Simulation summary

PBEsol on r2SCAN geometries gives an additional iron atom in the amorphous HfO2 matrix (q = +1, E_F = E_g/2 above the VBM, average of the lowest-energy sites of all cells) (remark: not checked against measurements; a learned potential made the glass; the glass settled further in some cells) a solution energy with bulk iron as the reference state of 1.55 eV and a solution energy relative to a free Fe atom of -4.10 eV.
r2SCAN+rVV10 predicts that monolayer In2Te3 in the α-In2Se3 structure (whole-layer polarization reversal at constant lattice, at s = 0 the fourfold-coordinated metal lies below and the sixfold above, s the path length counting all atoms) (remark: not checked against measurements) has an energy relative to the start at s = 0.29 Å of 3.6 meV per 5-atom cell, an energy relative to the start at s = 0.59 Å of 11.3 meV per 5-atom cell, an energy relative to the start at s = 0.88 Å of 22.3 meV per 5-atom cell, an energy relative to the start at s = 1.19 Å of 33.9 meV per 5-atom cell, an energy relative to the start at s = 1.49 Å of 42.3 meV per 5-atom cell and an energy relative to the start at s = 1.8 Å of 47.7 meV per 5-atom cell.
LAK on r2SCAN geometries predicts that an In atom (neighbours O at 2.03, 2.09, 2.14, 2.24 and 2.46 Å; nearest metal Ga at 3.19 Å; 2.17 Å from the defect) at an O vacancy with one H 2.3 Å away (charge 0; as H on metal; the missing O was bonded to 1 In and 2 Ga; the metals nearest to the vacant site are Ga at 1.7 Å, Ga at 2.0 Å, In at 2.2 Å, Zn at 3.1 Å and Ga at 3.2 Å) in amorphous In-Ga-Zn-O (In:Ga:Zn = 1:4:1) (remark: not checked against measurements; a learned potential made the glass; the isotropic part lacks core polarization; this form is never the stable one in HSE06) has an isotropic ¹¹⁵In HFCC of 152 MHz, a principal ¹¹⁵In hyperfine coupling constant of least magnitude of 144 MHz, a second-strongest principal hyperfine coupling to the indium-115 nucleus of 145 MHz and a ¹¹⁵In A-tensor principal value (largest by absolute value) of 166 MHz.
r2SCAN on r2SCAN+rVV10 geometries gives the reaction C=C + NH3 → C(NH2)-CH of one molecule with one C=C bond in amorphous carbon hydrogenated to 36 at.% H (model composition C96H54) (at one 1.36 Å bond picked for a low transition state, with the attacked C bonded to 3 C, and the double bond's other C to 3 C at angles of 117° and 124° to the bond) (remark: the same calculation in r2SCAN+rVV10 missed its lab check on reaction energies; the glass is a bond-switching model) an energy of reaction from the separated gas molecule and glass, negative when energetically favored of 0.00 eV.
r2SCAN+rVV10 predicts that the reaction O-Sn(NMe2)3* + H2S → O-Sn(NMe2)2(SH)* + HNMe2 (co-reactant's ligand exchange; following O-H* + Sn(NMe2)4 → O-Sn(NMe2)3* + HNMe2; the grafted Sn is bonded to one O of the surface) on (101) face of α-cristobalite (SiO2) bearing 4.9 single silanols (≡Si–OH) per square nanometre (A_cell = 1.63 nm²) has a position of the slab's highest filled level on the vacuum scale prior to the reaction step of -5.10 eV, an energy of the slab's lowest unoccupied state relative to the vacuum level before reaction of -1.63 eV, a post-reaction HOMO level of the slab relative to E_vac (any gaseous by-product removed) of -5.82 eV and a vacuum-referenced LUMO level of the slab after the step and desorption of any gaseous product of -2.14 eV.
transition-state theory on r2SCAN+rVV10 gives the reaction BH2* → BH* + H* (decomposition of an adsorbed fragment; the group's H moves to a surface Si atom that is three or more bonds from its site, and its B atom bonds to a surface Si atom that is two bonds from its site) at two neighbouring rebonded atoms at a step's foot (Si-BH2 and Si-H) on otherwise clean Si(001)-2×1 with rebonded SB steps (4.73 nm² cell) (remark: this method missed its lab check on barriers; a bare dimer is flat rather than buckled in some state; a spin crossing wasn't calculated; its electronic state is in doubt; the steps were kept buckled, though a level form with spins is lower in some methods; the surface rearranged as it relaxed) a log10 of k in 1/s for the activated step at a temperature of 400 °C of 1.0, a log10 of k in 1/s for the activated step at a temperature of 600 °C of 3.8, a log10 of k in 1/s for the activated step at a temperature of 800 °C of 5.6 and a log10 of k in 1/s for the activated step at a temperature of 1000 °C of 6.9.
B3LYP-D4/C-PCM with 12 explicit outer waters gives the [Zr(C2H4NO2)(OH)(H2O)4]²⁺ complex in water (pentagonal bipyramidal, singlet, ligand bound by 1 O on N and 1 carbonyl O, protonated at amide N; ligand, in any protonation state: acetohydroxamate) a mean bond length from Zr to the ligand's O on N of 2.145 Å, a ⟨r(Zr–O_carbonyl)⟩ of 2.189 angstrom, an average zirconium–hydroxide bond distance of 1.968 angstrom, a mean bond length ⟨Zr–O_w⟩ of 2.263 angstrom, a number of solute–H···OH₂ hydrogen bonds to the outer waters of 10 and a number of solute–outer water hydrogen bonds with the solute as acceptor of 3.
DFT-HSE06 gives the N_C-S_C complex in 4H-SiC (global-minimum configuration found for each charge state) (remark: the pair may not be bound; not checked against measurements) a lowest of the three principal elastic dipole components, charge +2, Fermi level pinned to the VBM (positive = lattice dilation) of 5.1 eV, a median eigenvalue of P_ij for q = +2 and E_F = E_v (positive = lattice expansion) of 13.2 eV and an elastic dipole tensor, max. principal value (q = +2, E_F at VBM, > 0 for expansion) of 15.1 eV.
DFT-r2SCAN gives an O atom (bonded to 1 In, 2 Ga and 1 Zn at 1.91 to 2.42 Å) in amorphous In-Ga-Zn-O (In:Ga:Zn = 2:3:1) (pristine structure from quench run 4) (remark: such values missed their lab check; a learned potential made the glass) a ¹⁷O quadrupole coupling C_Q (eQV_zz/h) of 2.79 MHz and an EFG asymmetry parameter η of 0.59.
DFT-r2SCAN predicts that zinc blende GaN with Li on 12.5% of the cation sites and Zr on 25% of the cation sites (stress-free, one quasi-random Ga30Zr12Li6N48 cell) (remark: not checked against measurements) has an a of 4.639 angstrom.
DFT-PBEsol predicts that C on B's site next to a vacancy of N in h-BN [P63/mmc] (at the measured lattice, charge 0, Cs symmetry) has a mean separation of the defect's carbon atom from 2 neighbouring nitrogen atoms of 1.385 angstrom.
DFT-PBEsol gives the band of the wag of SH2 bonded to Zn (mixed with the rock of SH2 bonded to Zn; the higher in wavenumber of 2 such; 2 modes per cell) at the reacting site before the step S-H* + MoO2Cl2 → S-MoO2Cl* + HCl on zinc-blende ZnS(110), with one H2S for each top Zn, a third of them split into SH and H (1.2 nm² cell) (remark: not checked against measurements; rough, from few k-points) a sum of the two in-plane components of the infrared intensity per cell of 31 km/mol.
DFT-r2SCAN predicts that cleavage fracture along a (100) sheet of C_i defects in TiN [#225] (C coverage 2.79 nm⁻², i.e. 1 per 4 surface primitive cells, neutral supercell, 2.12 Å interplanar spacing at the cut, both fracture faces terminated by Ti and N) has a rigid decohesion energy at an opening of 0.25 Å of 0.384 J/m², a rigid decohesion energy at an opening of 0.37 Å of 0.677 J/m², a rigid decohesion energy at an opening of 0.45 Å of 0.875 J/m², a rigid decohesion energy at an opening of 0.65 Å of 1.331 J/m², a rigid decohesion energy at an opening of 0.9 Å of 1.772 J/m² and a rigid decohesion energy at an opening of 1.4 Å of 2.289 J/m².
PBEsol on HSE06 geometries predicts that Hf on Al's site next to a vacancy of O in α-Al2O3 [R-3c] (charge -2, spin 1/2, about C1 symmetry, nucleus: Al with 6 O at 1.79 to 2.00 Å, 3.0 Å from the atom with the most spin) (remark: the isotropic part lacks core polarization) has a ²⁷Al Fermi contact coupling A_iso of 30.6 MHz and an axial part b of the aluminum-27 hyperfine interaction (A∥ = A_iso + 2b) of 0.91 MHz.
harmonic transition-state theory on optB88-vdW//rev-vdW-DF2 predicts that the reaction Co(iPr-amd)2* → Co(CH3CH(CH3)NC(CH2)NCH(CH3)CH3)(iPr-amd)* + H* on Si-terminated CoSi2(111) precovered with 4.0 I per nm² (1.49 nm² cell, iPr-amd: N,N'-diisopropylacetamidinate) (remark: the same calculation in rev-vdW-DF2 missed its lab check on clean surfaces' barriers; may be too fast, as any rise to the separated fragments isn't counted) has a log10 of the forward rate constant in s⁻¹ at 200 °C of -4.7, a log10 of the forward rate constant in s⁻¹ at 300 °C of -1.9 and a log10 of the forward rate constant in s⁻¹ at 400 °C of 0.2.
ωB97X-D3(BJ) predicts that gaseous Sn(OH)(iPr-amd) (name: (N,N'-diisopropylacetamidinato)(hydroxo)tin) has a Hirshfeld atomic charge of Sn of 0.35 e, a Hirshfeld charge of the hydroxo ligand of -0.30 e and a Hirshfeld partial charge of the N,N'-diisopropylacetamidinate (amd) ligand of -0.05 e.